Relaxed structures from a DFT study of Ar at the Σ5 (001) twist grain boundary in bcc Mo

They can include metastable forms and reference structures, such as a clean host or a free molecule. Learned potentials proposed many of the starting structures, and made any amorphous part.

A periodic cell (ArMo163), relaxed in r2SCAN with the first 32 atoms held:
164
Lattice="9.9636 0 0 0 9.9636 0 -1.9842 1.9842 26.1971" pbc="T T T"
Mo 8.542 0.077 0
Mo 5.398 1.915 0
Mo 3.56 5.059 0
Mo 0.416 6.897 0
Mo 2.547 2.244 0.391
Mo 6.412 4.729 0.389
Mo 7.529 7.226 0.391
Mo 1.431 9.711 0.389
Mo 3.637 0.346 1.726
Mo 0.344 1.646 1.73
Mo 8.619 5.328 1.726
Mo 5.326 6.629 1.73
Mo 7.367 2.426 1.924
Mo 4.48 3.487 1.946
Mo 1.596 4.55 1.923
Mo 2.384 7.408 1.924
Mo 9.462 8.469 1.946
Mo 6.578 9.532 1.923
Mo 4.986 2.981 24.251
Mo 1.066 5.079 24.274
Mo 3.925 5.868 24.273
Mo 0.004 7.963 24.251
Mo 6.049 10.062 24.274
Mo -1.057 10.85 24.273
Mo 1.845 2.138 24.471
Mo -1.837 3.827 24.467
Mo 6.827 7.12 24.471
Mo 3.145 8.81 24.467
Mo 6.228 4.914 25.808
Mo -1.239 6.03 25.807
Mo 1.246 9.896 25.808
Mo 3.743 11.012 25.807
Mo 8.49 0.494 3.416
Mo 5.46 1.496 3.407
Mo 2.486 2.452 3.393
Mo 9.466 3.486 3.403
Mo 6.482 4.52 3.39
Mo 3.509 5.476 3.412
Mo 0.476 6.477 3.407
Mo 7.468 7.433 3.394
Mo 4.485 8.468 3.397
Mo 1.5 9.502 3.389
Mo 3.489 0.487 4.94
Mo 0.495 1.503 4.935
Mo 8.474 5.466 4.936
Mo 5.485 6.482 4.944
Mo 7.471 2.49 4.989
Mo 4.488 3.486 4.986
Mo 1.5 4.479 4.993
Mo 2.491 7.467 4.969
Mo 9.47 8.463 5.002
Mo 6.487 9.462 4.982
Mo 5.481 1.492 6.532
Mo 2.497 2.484 6.533
Mo -0.485 3.483 6.537
Mo 6.484 4.475 6.529
Mo 3.496 5.465 6.55
Mo 0.501 6.48 6.535
Mo 7.475 7.472 6.541
Mo 4.49 8.464 6.506
Mo 1.497 9.469 6.512
Mo 8.478 10.457 6.557
Mo 0.502 1.498 8.085
Mo 7.475 2.479 8.107
Mo 4.498 3.473 8.136
Mo 8.466 5.478 8.083
Mo 5.485 6.483 8.084
Mo 2.499 7.465 8.07
Mo 6.494 9.467 8.137
Mo 3.496 10.469 8.089
Mo 1.502 4.473 8.152
Mo -0.478 8.466 8.162
Mo 5.508 1.499 9.649
Mo 0.511 6.462 9.649
Mo 4.549 8.443 9.572
Mo 1.468 9.479 9.583
Mo 2.526 2.511 9.705
Mo -0.481 3.474 9.668
Mo 6.464 4.494 9.667
Mo 3.495 5.416 9.693
Mo 7.508 7.515 9.714
Mo 8.456 10.407 9.731
Mo 0.501 1.527 11.138
Mo 5.496 6.468 11.145
Mo 2.573 7.36 11.072
Mo 7.57 2.574 11.166
Mo 8.391 5.409 11.16
Mo 4.616 3.315 11.346
Mo 1.292 4.676 11.408
Mo -0.197 8.306 11.434
Mo 6.281 9.621 11.372
Ar 3.256 9.776 11.525
Mo 7.483 7.727 12.648
Mo 8.457 10.207 12.641
Mo 2.385 2.787 12.689
Mo 3.571 5.209 12.722
Mo -0.481 3.054 13.114
Mo 6.436 4.909 13.063
Mo 4.862 7.806 13.391
Mo 1.032 10.104 13.426
Mo 6.685 2.061 13.466
Mo -0.741 5.921 13.489
Mo 1.801 7.075 13.491
Mo 4.175 10.894 13.488
Mo 4.816 3.12 14.811
Mo 1.141 4.851 14.829
Mo -0.129 8.11 14.846
Mo 6.061 9.84 14.823
Mo 7.955 3.988 15.047
Mo 6.947 6.89 15.04
Mo 2.98 8.959 14.994
Mo -0.998 11.051 15.046
Mo 1.919 1.934 15.068
Mo 4.036 6.034 15.066
Mo 6.92 1.987 16.507
Mo -0.028 3.011 16.523
Mo 2.981 3.984 16.523
Mo 5.986 4.967 16.531
Mo -0.959 5.987 16.51
Mo 1.955 6.983 16.506
Mo 7.962 8.969 16.515
Mo 4.009 10.957 16.497
Mo 4.979 7.988 16.551
Mo 0.992 9.957 16.562
Mo 4.967 2.986 18.05
Mo 1.988 1.987 18.114
Mo 7.967 3.987 18.112
Mo 0.999 4.987 18.058
Mo 3.983 5.979 18.105
Mo 6.97 6.97 18.105
Mo -0.017 7.977 18.058
Mo 2.982 8.964 18.098
Mo 5.98 9.96 18.06
Mo -1.004 10.967 18.101
Mo 1.987 6.976 19.648
Mo 6.965 1.993 19.652
Mo -0.005 2.99 19.659
Mo 2.987 3.98 19.658
Mo 5.981 4.978 19.665
Mo -0.997 5.979 19.661
Mo 4.978 7.972 19.668
Mo 7.967 8.964 19.653
Mo 0.997 9.96 19.676
Mo 3.981 10.956 19.653
Mo 4.981 2.987 21.201
Mo 0.996 4.983 21.21
Mo 3.983 5.971 21.218
Mo -0.002 7.968 21.204
Mo 5.978 9.967 21.212
Mo -0.998 10.954 21.218
Mo 1.984 1.991 21.258
Mo 7.981 3.979 21.259
Mo 6.965 6.972 21.255
Mo 3 8.961 21.258
Mo 6.974 2.009 22.786
Mo 0.003 2.985 22.794
Mo 2.994 3.959 22.792
Mo 6.019 4.982 22.806
Mo -1.031 5.969 22.805
Mo 1.993 6.99 22.783
Mo 4.984 7.967 22.796
Mo 7.976 8.941 22.79
Mo 1.037 9.964 22.807
Mo 3.95 10.95 22.799

A periodic cell (ArMo163), relaxed in r2SCAN with the first 32 atoms held:
164
Lattice="9.9636 0 0 0 9.9636 0 -1.9842 1.9842 26.1971" pbc="T T T"
Mo 8.542 0.077 0
Mo 5.398 1.915 0
Mo 3.56 5.059 0
Mo 0.416 6.897 0
Mo 2.547 2.244 0.391
Mo 6.412 4.729 0.389
Mo 7.529 7.226 0.391
Mo 1.431 9.711 0.389
Mo 3.637 0.346 1.726
Mo 0.344 1.646 1.73
Mo 8.619 5.328 1.726
Mo 5.326 6.629 1.73
Mo 7.367 2.426 1.924
Mo 4.48 3.487 1.946
Mo 1.596 4.55 1.923
Mo 2.384 7.408 1.924
Mo 9.462 8.469 1.946
Mo 6.578 9.532 1.923
Mo 4.986 2.981 24.251
Mo 1.066 5.079 24.274
Mo 3.925 5.868 24.273
Mo 0.004 7.963 24.251
Mo 6.049 10.062 24.274
Mo -1.057 10.85 24.273
Mo 1.845 2.138 24.471
Mo -1.837 3.827 24.467
Mo 6.827 7.12 24.471
Mo 3.145 8.81 24.467
Mo 6.228 4.914 25.808
Mo -1.239 6.03 25.807
Mo 1.246 9.896 25.808
Mo 3.743 11.012 25.807
Mo 8.492 0.495 3.41
Mo 5.458 1.496 3.407
Mo 2.485 2.453 3.392
Mo 9.466 3.487 3.403
Mo 6.482 4.523 3.386
Mo 3.508 5.478 3.41
Mo 0.476 6.48 3.405
Mo 7.469 7.435 3.398
Mo 4.483 8.468 3.397
Mo 1.5 9.503 3.393
Mo 3.491 0.489 4.934
Mo 0.497 1.504 4.936
Mo 8.475 5.468 4.934
Mo 5.48 6.487 4.935
Mo 7.473 2.489 4.974
Mo 4.488 3.487 4.985
Mo 1.501 4.484 4.98
Mo 2.489 7.473 4.979
Mo 9.469 8.468 4.992
Mo 6.483 9.466 4.981
Mo 5.485 1.496 6.542
Mo 2.498 2.488 6.527
Mo -0.489 3.484 6.535
Mo 6.481 4.491 6.517
Mo 3.496 5.478 6.54
Mo 0.498 6.479 6.536
Mo 7.476 7.478 6.547
Mo 4.491 8.47 6.522
Mo 1.494 9.468 6.534
Mo 8.477 10.455 6.54
Mo 0.499 1.498 8.084
Mo 7.476 2.492 8.091
Mo 4.491 3.482 8.11
Mo 1.508 4.491 8.121
Mo 8.472 5.479 8.081
Mo 5.483 6.472 8.079
Mo 2.503 7.474 8.098
Mo -0.482 8.461 8.138
Mo 6.489 9.464 8.125
Mo 3.486 10.463 8.086
Mo 6.48 4.483 9.636
Mo 5.483 1.496 9.671
Mo 2.495 2.516 9.662
Mo -0.457 3.473 9.67
Mo 3.491 5.449 9.671
Mo 0.515 6.47 9.671
Mo 7.472 7.499 9.694
Mo 4.52 8.47 9.655
Mo 1.486 9.465 9.672
Mo 8.47 10.419 9.678
Mo 8.437 5.414 11.13
Mo 5.502 6.527 11.12
Mo 3.398 10.421 11.149
Mo 0.518 1.496 11.153
Mo 7.589 2.526 11.152
Mo 4.591 3.292 11.23
Mo 2.602 7.544 11.178
Mo 1.41 4.66 11.333
Mo -0.349 8.308 11.359
Mo 6.366 9.607 11.367
Mo 2.379 2.736 12.679
Mo 7.396 7.677 12.717
Mo 8.569 10.204 12.71
Mo 6.753 4.633 12.867
Mo 4.421 8.337 12.93
Ar 4.278 5.163 12.995
Mo -0.436 3.095 13.089
Mo 1.452 9.904 13.112
Mo 6.752 1.978 13.498
Mo -0.712 5.912 13.475
Mo 1.753 7.041 13.476
Mo 4.227 10.955 13.487
Mo -0.125 8.108 14.813
Mo 6.115 9.789 14.824
Mo 1.097 4.843 14.885
Mo 1.929 1.919 15.016
Mo 4.933 3.029 15.026
Mo 6.888 6.838 15.009
Mo -0.924 11.051 15.033
Mo 7.987 3.98 15.062
Mo 2.967 8.993 15.061
Mo 3.909 6.08 15.177
Mo 6.937 1.972 16.516
Mo -0.008 3.001 16.534
Mo 2.979 3.971 16.526
Mo 5.967 4.957 16.547
Mo -0.968 5.982 16.505
Mo 1.948 6.968 16.531
Mo 4.958 7.971 16.511
Mo 7.956 8.949 16.505
Mo 0.992 9.945 16.524
Mo 4.026 10.96 16.516
Mo 1.99 1.984 18.104
Mo 4.975 2.989 18.11
Mo 7.966 3.982 18.116
Mo 0.999 4.977 18.077
Mo 3.979 5.978 18.129
Mo 6.965 6.962 18.097
Mo -0.025 7.972 18.05
Mo 2.983 8.962 18.119
Mo 5.989 9.953 18.06
Mo -0.996 10.957 18.094
Mo 7.971 8.955 19.649
Mo 6.971 1.982 19.652
Mo -0.006 2.983 19.665
Mo 2.985 3.977 19.663
Mo 5.983 4.972 19.676
Mo -0.998 5.976 19.659
Mo 1.985 6.976 19.655
Mo 4.982 7.967 19.658
Mo 0.992 9.956 19.663
Mo 3.981 10.952 19.664
Mo 4.982 2.982 21.217
Mo 0.994 4.982 21.218
Mo 3.986 5.967 21.228
Mo -0.003 7.967 21.204
Mo 5.978 9.963 21.213
Mo -0.998 10.949 21.217
Mo 1.982 1.988 21.26
Mo 7.983 3.976 21.263
Mo 6.966 6.973 21.257
Mo 2.999 8.958 21.265
Mo 6.975 2.005 22.783
Mo 0.001 2.982 22.796
Mo 2.993 3.956 22.793
Mo 6.019 4.981 22.808
Mo -1.031 5.965 22.801
Mo 1.992 6.989 22.785
Mo 4.985 7.965 22.793
Mo 7.976 8.937 22.786
Mo 1.035 9.962 22.802
Mo 3.948 10.947 22.805

A periodic cell (ArMo163), relaxed in r2SCAN with the first 32 atoms held:
164
Lattice="9.9636 0 0 0 9.9636 0 -1.9842 1.9842 26.1971" pbc="T T T"
Mo 8.542 0.077 0
Mo 5.398 1.915 0
Mo 3.56 5.059 0
Mo 0.416 6.897 0
Mo 2.547 2.244 0.391
Mo 6.412 4.729 0.389
Mo 7.529 7.226 0.391
Mo 1.431 9.711 0.389
Mo 3.637 0.346 1.726
Mo 0.344 1.646 1.73
Mo 8.619 5.328 1.726
Mo 5.326 6.629 1.73
Mo 7.367 2.426 1.924
Mo 4.48 3.487 1.946
Mo 1.596 4.55 1.923
Mo 2.384 7.408 1.924
Mo 9.462 8.469 1.946
Mo 6.578 9.532 1.923
Mo 4.986 2.981 24.251
Mo 1.066 5.079 24.274
Mo 3.925 5.868 24.273
Mo 0.004 7.963 24.251
Mo 6.049 10.062 24.274
Mo -1.057 10.85 24.273
Mo 1.845 2.138 24.471
Mo -1.837 3.827 24.467
Mo 6.827 7.12 24.471
Mo 3.145 8.81 24.467
Mo 6.228 4.914 25.808
Mo -1.239 6.03 25.807
Mo 1.246 9.896 25.808
Mo 3.743 11.012 25.807
Mo 8.484 0.496 3.411
Mo 5.455 1.499 3.406
Mo 2.481 2.455 3.394
Mo 9.461 3.487 3.402
Mo 6.477 4.522 3.392
Mo 3.506 5.477 3.413
Mo 0.472 6.478 3.407
Mo 7.464 7.435 3.397
Mo 4.481 8.469 3.401
Mo 1.494 9.505 3.385
Mo 3.481 0.494 4.929
Mo 0.484 1.507 4.946
Mo 8.466 5.469 4.949
Mo 5.476 6.486 4.936
Mo 7.46 2.492 4.976
Mo 4.482 3.491 5.001
Mo 1.493 4.481 4.979
Mo 2.483 7.474 4.98
Mo 9.456 8.467 4.989
Mo 6.474 9.468 4.995
Mo 5.469 1.491 6.535
Mo 2.483 2.499 6.542
Mo 9.456 3.497 6.534
Mo 6.461 4.489 6.532
Mo 3.482 5.481 6.542
Mo 0.488 6.478 6.532
Mo 7.463 7.471 6.549
Mo 4.478 8.468 6.516
Mo 1.486 9.471 6.502
Mo 8.467 10.457 6.548
Mo 0.487 1.486 8.083
Mo 7.472 2.49 8.091
Mo 1.481 4.492 8.135
Mo 8.464 5.488 8.1
Mo 5.471 6.471 8.086
Mo 2.479 7.462 8.099
Mo -0.516 8.462 8.138
Mo 3.475 10.467 8.062
Mo 4.476 3.492 8.154
Mo 6.456 9.464 8.159
Mo 5.466 1.505 9.649
Mo 0.468 6.47 9.648
Mo 4.51 8.452 9.589
Mo 1.43 9.49 9.565
Mo 2.483 2.551 9.691
Mo -0.486 3.474 9.672
Mo 6.459 4.493 9.662
Mo 3.45 5.456 9.709
Mo 7.483 7.523 9.727
Mo 8.433 10.416 9.716
Mo 0.483 1.499 11.144
Mo 5.479 6.44 11.139
Mo 3.405 10.569 11.074
Mo 7.549 2.557 11.159
Mo 8.37 5.393 11.167
Mo 1.362 4.654 11.349
Mo 4.688 3.291 11.404
Mo -0.306 8.309 11.368
Mo 6.178 9.623 11.434
Ar 2.714 8.158 11.522
Mo 7.488 7.724 12.642
Mo 8.461 10.204 12.649
Mo 2.409 2.756 12.718
Mo 3.594 5.178 12.69
Mo -0.451 3.057 13.065
Mo 6.464 4.913 13.116
Mo 4.949 7.825 13.421
Mo 1.122 10.127 13.398
Mo 6.726 2.047 13.489
Mo -0.7 5.907 13.464
Mo 1.814 7.035 13.489
Mo 4.185 10.854 13.491
Mo 4.845 3.113 14.834
Mo 1.169 4.843 14.806
Mo -0.074 8.087 14.825
Mo 6.114 9.818 14.844
Mo 7.996 3.979 15.047
Mo 6.983 6.875 15.047
Mo 3.007 8.971 14.994
Mo -0.961 11.036 15.04
Mo 1.953 1.931 15.066
Mo 4.068 6.031 15.067
Mo 6.945 1.978 16.505
Mo -0.001 2.997 16.525
Mo 3.005 3.979 16.523
Mo 6.013 4.954 16.528
Mo -0.933 5.977 16.51
Mo 1.977 6.972 16.494
Mo 7.987 8.958 16.514
Mo 4.031 10.946 16.511
Mo 4.993 7.972 16.557
Mo 1.006 9.941 16.555
Mo 2.005 1.981 18.113
Mo 4.985 2.978 18.055
Mo 7.982 3.973 18.112
Mo 1.018 4.978 18.053
Mo 4 5.974 18.106
Mo 6.992 6.958 18.108
Mo 0.004 7.968 18.057
Mo 3.004 8.959 18.098
Mo 6.002 9.951 18.062
Mo -0.981 10.955 18.098
Mo 2.002 6.972 19.645
Mo 6.98 1.984 19.652
Mo 0.008 2.983 19.659
Mo 2.999 3.974 19.658
Mo 5.994 4.97 19.664
Mo -0.983 5.971 19.66
Mo 4.992 7.964 19.67
Mo 7.982 8.954 19.652
Mo 1.011 9.953 19.673
Mo 3.996 10.951 19.657
Mo 4.991 2.983 21.202
Mo 1.005 4.979 21.208
Mo 3.993 5.966 21.218
Mo 0.008 7.962 21.204
Mo 5.988 9.961 21.21
Mo -0.988 10.949 21.215
Mo 1.993 1.987 21.258
Mo 7.991 3.975 21.259
Mo 6.974 6.967 21.257
Mo 3.008 8.956 21.258
Mo 6.979 2.006 22.786
Mo 0.007 2.982 22.793
Mo 2.998 3.956 22.792
Mo 6.023 4.978 22.804
Mo -1.027 5.965 22.804
Mo 1.996 6.986 22.782
Mo 4.987 7.964 22.796
Mo 7.981 8.938 22.789
Mo 1.042 9.96 22.807
Mo 3.954 10.948 22.801

A periodic cell (ArMo163), relaxed in r2SCAN with the first 32 atoms held:
164
Lattice="9.9636 0 0 0 9.9636 0 -1.9842 1.9842 26.1971" pbc="T T T"
Mo 8.542 0.077 0
Mo 5.398 1.915 0
Mo 3.56 5.059 0
Mo 0.416 6.897 0
Mo 2.547 2.244 0.391
Mo 6.412 4.729 0.389
Mo 7.529 7.226 0.391
Mo 1.431 9.711 0.389
Mo 3.637 0.346 1.726
Mo 0.344 1.646 1.73
Mo 8.619 5.328 1.726
Mo 5.326 6.629 1.73
Mo 7.367 2.426 1.924
Mo 4.48 3.487 1.946
Mo 1.596 4.55 1.923
Mo 2.384 7.408 1.924
Mo 9.462 8.469 1.946
Mo 6.578 9.532 1.923
Mo 4.986 2.981 24.251
Mo 1.066 5.079 24.274
Mo 3.925 5.868 24.273
Mo 0.004 7.963 24.251
Mo 6.049 10.062 24.274
Mo -1.057 10.85 24.273
Mo 1.845 2.138 24.471
Mo -1.837 3.827 24.467
Mo 6.827 7.12 24.471
Mo 3.145 8.81 24.467
Mo 6.228 4.914 25.808
Mo -1.239 6.03 25.807
Mo 1.246 9.896 25.808
Mo 3.743 11.012 25.807
Mo 8.486 0.493 3.417
Mo 5.454 1.494 3.404
Mo 2.481 2.45 3.393
Mo 9.463 3.485 3.4
Mo 6.479 4.52 3.391
Mo 3.506 5.474 3.409
Mo 0.474 6.478 3.41
Mo 7.463 7.433 3.393
Mo 4.479 8.467 3.405
Mo 1.496 9.503 3.389
Mo 3.485 0.484 4.937
Mo 0.491 1.502 4.941
Mo 8.467 5.468 4.935
Mo 5.475 6.483 4.937
Mo 7.465 2.489 4.976
Mo 4.481 3.482 4.986
Mo 1.495 4.48 4.981
Mo 2.484 7.469 4.975
Mo 9.464 8.464 4.992
Mo 6.479 9.462 4.983
Mo 5.479 1.488 6.531
Mo 2.486 2.483 6.535
Mo 9.462 3.477 6.528
Mo 6.468 4.485 6.529
Mo 3.481 5.472 6.535
Mo 0.484 6.471 6.548
Mo 7.468 7.471 6.532
Mo 4.484 8.463 6.538
Mo 1.488 9.461 6.522
Mo 8.473 10.446 6.557
Mo 0.496 1.492 8.1
Mo 7.475 2.482 8.091
Mo 4.473 3.473 8.113
Mo 1.491 4.482 8.12
Mo 8.466 5.473 8.086
Mo 5.476 6.468 8.082
Mo 2.489 7.468 8.094
Mo -0.504 8.466 8.137
Mo 6.468 9.464 8.133
Mo 3.474 10.454 8.083
Mo 5.48 1.48 9.65
Mo 2.487 2.506 9.666
Mo -0.491 3.472 9.664
Mo 6.439 4.479 9.66
Mo 3.477 5.439 9.664
Mo 0.487 6.467 9.677
Mo 7.473 7.508 9.668
Mo 4.496 8.46 9.672
Mo 1.466 9.466 9.663
Mo 8.483 10.434 9.707
Mo 5.483 6.481 11.149
Mo 2.566 7.497 11.141
Mo 0.497 1.476 11.205
Mo 7.538 2.557 11.155
Mo 8.347 5.425 11.158
Mo 3.402 10.388 11.164
Mo 4.664 3.298 11.255
Mo 1.284 4.63 11.255
Mo -0.38 8.325 11.37
Mo 6.343 9.618 11.354
Mo 3.641 5.358 12.615
Mo 7.376 7.714 12.709
Mo 8.53 10.239 12.718
Mo -0.663 3.239 12.949
Mo 1.549 9.637 12.893
Ar 2.458 3.137 12.999
Mo 4.519 8.067 13.082
Mo 6.408 4.872 13.154
Mo 6.69 2.057 13.474
Mo -0.772 5.962 13.484
Mo 1.737 6.991 13.505
Mo 4.244 10.807 13.514
Mo -0.142 8.144 14.821
Mo 6.142 9.817 14.808
Mo -0.907 1.137 14.98
Mo 4.922 3.084 14.974
Mo 1.034 4.933 15.01
Mo 4.045 6.038 15.018
Mo 6.902 6.878 15.035
Mo 2.012 1.923 15.088
Mo 7.964 3.99 15.067
Mo 3.001 8.951 15.06
Mo 6.944 1.986 16.508
Mo 0.017 3.01 16.521
Mo 3.002 4.001 16.527
Mo 5.987 4.97 16.548
Mo -0.954 5.993 16.514
Mo 1.957 6.977 16.515
Mo 4.981 7.984 16.517
Mo 7.991 8.981 16.516
Mo 1.019 9.968 16.497
Mo 4.013 10.97 16.532
Mo 5.997 9.961 18.049
Mo 2.001 1.988 18.11
Mo 4.98 2.989 18.095
Mo 7.981 3.983 18.119
Mo 1.01 4.981 18.108
Mo 3.992 5.983 18.1
Mo 6.978 6.972 18.105
Mo -0.009 7.98 18.052
Mo 2.996 8.967 18.114
Mo -0.982 10.967 18.081
Mo 6.977 1.989 19.653
Mo 0.003 2.99 19.665
Mo 2.997 3.982 19.661
Mo 5.992 4.979 19.673
Mo -0.991 5.984 19.657
Mo 1.998 6.98 19.653
Mo 4.994 7.972 19.657
Mo 7.978 8.966 19.653
Mo 1.002 9.961 19.655
Mo 3.988 10.954 19.665
Mo 4.99 2.986 21.213
Mo 1 4.986 21.223
Mo 3.99 5.973 21.221
Mo 0.007 7.972 21.202
Mo 5.985 9.965 21.21
Mo -0.992 10.951 21.213
Mo 1.988 1.994 21.259
Mo 7.988 3.978 21.264
Mo 6.972 6.975 21.259
Mo 3.006 8.962 21.263
Mo 6.977 2.007 22.784
Mo 0.005 2.983 22.798
Mo 2.997 3.959 22.791
Mo 6.024 4.982 22.808
Mo -1.028 5.97 22.799
Mo 1.995 6.992 22.785
Mo 4.988 7.967 22.791
Mo 7.98 8.942 22.786
Mo 1.039 9.964 22.802
Mo 3.952 10.949 22.804

A periodic cell (ArMo163), relaxed in r2SCAN with the first 32 atoms held:
164
Lattice="9.9636 0 0 0 9.9636 0 -1.9842 1.9842 26.1971" pbc="T T T"
Mo 8.542 0.077 0
Mo 5.398 1.915 0
Mo 3.56 5.059 0
Mo 0.416 6.897 0
Mo 2.547 2.244 0.391
Mo 6.412 4.729 0.389
Mo 7.529 7.226 0.391
Mo 1.431 9.711 0.389
Mo 3.637 0.346 1.726
Mo 0.344 1.646 1.73
Mo 8.619 5.328 1.726
Mo 5.326 6.629 1.73
Mo 7.367 2.426 1.924
Mo 4.48 3.487 1.946
Mo 1.596 4.55 1.923
Mo 2.384 7.408 1.924
Mo 9.462 8.469 1.946
Mo 6.578 9.532 1.923
Mo 4.986 2.981 24.251
Mo 1.066 5.079 24.274
Mo 3.925 5.868 24.273
Mo 0.004 7.963 24.251
Mo 6.049 10.062 24.274
Mo -1.057 10.85 24.273
Mo 1.845 2.138 24.471
Mo -1.837 3.827 24.467
Mo 6.827 7.12 24.471
Mo 3.145 8.81 24.467
Mo 6.228 4.914 25.808
Mo -1.239 6.03 25.807
Mo 1.246 9.896 25.808
Mo 3.743 11.012 25.807
Mo 8.491 0.495 3.412
Mo 5.459 1.496 3.41
Mo 2.487 2.451 3.396
Mo 9.468 3.485 3.404
Mo 6.483 4.52 3.392
Mo 3.509 5.474 3.418
Mo 0.477 6.476 3.407
Mo 7.468 7.432 3.396
Mo 4.484 8.466 3.403
Mo 1.501 9.502 3.39
Mo 3.494 0.486 4.938
Mo 0.498 1.503 4.94
Mo 8.474 5.464 4.94
Mo 5.48 6.483 4.936
Mo 7.472 2.488 4.978
Mo 4.489 3.482 4.996
Mo 1.504 4.478 4.986
Mo 2.493 7.467 4.979
Mo 9.47 8.463 4.985
Mo 6.484 9.461 4.986
Mo 5.481 1.492 6.543
Mo 2.497 2.486 6.541
Mo -0.493 3.482 6.539
Mo 6.478 4.481 6.532
Mo 0.502 6.468 6.539
Mo 7.478 7.465 6.54
Mo 4.494 8.462 6.533
Mo 1.499 9.466 6.521
Mo 8.475 10.455 6.538
Mo 3.497 5.467 6.556
Mo 0.505 1.486 8.087
Mo 7.487 2.485 8.096
Mo 4.491 3.463 8.147
Mo 1.503 4.481 8.145
Mo 8.471 5.479 8.09
Mo 5.482 6.465 8.084
Mo 2.503 7.461 8.084
Mo -0.488 8.457 8.102
Mo 6.485 9.468 8.141
Mo 3.489 10.451 8.087
Mo 1.489 9.432 9.625
Mo 5.482 1.484 9.669
Mo 2.498 2.505 9.697
Mo -0.467 3.463 9.681
Mo 6.474 4.48 9.659
Mo 3.489 5.43 9.712
Mo 0.504 6.461 9.67
Mo 7.509 7.515 9.696
Mo 4.524 8.442 9.667
Mo 8.485 10.431 9.669
Mo 0.521 1.494 11.143
Mo 5.524 6.471 11.142
Mo 2.631 7.458 11.133
Mo 3.461 10.374 11.126
Mo 7.565 2.562 11.159
Mo 8.382 5.396 11.165
Mo -0.407 8.336 11.211
Mo 4.673 3.308 11.363
Mo 1.348 4.613 11.363
Mo 6.336 9.615 11.387
Mo 2.445 2.752 12.698
Mo 3.593 5.184 12.701
Mo 7.472 7.737 12.729
Mo 8.42 10.306 12.69
Mo -0.501 3.162 13.066
Mo 6.434 4.935 13.101
Mo 4.664 7.96 13.138
Ar 1.315 9.783 13.098
Mo 6.687 2.091 13.492
Mo -0.73 5.974 13.465
Mo 1.842 6.919 13.502
Mo 4.245 10.913 13.496
Mo 4.816 3.166 14.835
Mo 1.145 4.843 14.81
Mo 6.105 9.817 14.833
Mo 4.06 6.064 15.037
Mo 6.898 6.884 15.032
Mo -0.126 8.052 14.987
Mo 1.91 1.961 15.071
Mo 7.969 4.026 15.057
Mo 2.989 8.985 15.05
Mo -1.009 11.097 15.061
Mo 6.929 1.991 16.487
Mo -0.023 3.024 16.529
Mo 2.981 3.982 16.52
Mo 5.977 4.975 16.537
Mo -0.95 6.009 16.502
Mo 1.966 6.987 16.527
Mo 4.961 7.998 16.513
Mo 7.958 8.968 16.522
Mo 4.002 10.962 16.5
Mo 0.966 9.955 16.569
Mo 4.961 2.992 18.049
Mo 1.986 1.99 18.111
Mo 7.962 3.984 18.114
Mo 1.004 4.987 18.056
Mo 3.985 5.989 18.1
Mo 6.976 6.972 18.107
Mo -0.009 7.977 18.094
Mo 2.983 8.972 18.109
Mo 5.979 9.968 18.052
Mo -1.004 10.968 18.111
Mo 6.966 1.999 19.641
Mo -0.003 2.995 19.664
Mo 2.99 3.983 19.652
Mo 5.979 4.979 19.666
Mo -1.001 5.979 19.656
Mo 1.991 6.976 19.657
Mo 4.981 7.972 19.657
Mo 7.966 8.967 19.657
Mo 1 9.964 19.677
Mo 3.985 10.962 19.656
Mo 4.982 2.99 21.2
Mo 0.997 4.985 21.21
Mo 3.986 5.972 21.218
Mo 0 7.969 21.211
Mo 5.978 9.969 21.21
Mo -0.998 10.957 21.218
Mo 1.985 1.994 21.259
Mo 7.981 3.982 21.263
Mo 6.964 6.975 21.257
Mo 3.002 8.963 21.258
Mo 6.974 2.01 22.78
Mo 0.002 2.985 22.795
Mo 2.995 3.96 22.786
Mo 6.018 4.985 22.805
Mo -1.032 5.97 22.801
Mo 1.994 6.992 22.786
Mo 4.985 7.97 22.793
Mo 7.975 8.942 22.79
Mo 1.037 9.965 22.807
Mo 3.95 10.951 22.801
